First-principles data

[r2SCAN meta-GGA] cubic MgLuCu2 (space group Fm-3m, cubic): N(E) within ~0.2 eV of EF = 0.620 states/eV per atom, mean Fermi speed = 5.813 10⁵ m/s, isotropic shear modulus μ (Hill approximation) = 29.57 GPa, Hill Young's modulus EH = 79.17 GPa, elastic stiffness c11 = 116.7 GPa, elastic stiffness c12 = 64.49 GPa
[MS-B86bl] orthorhombic La2Co2Al (space group Immm, orthorhombic): N(E) within ~0.2 eV of EF = 0.780 states/eV per atom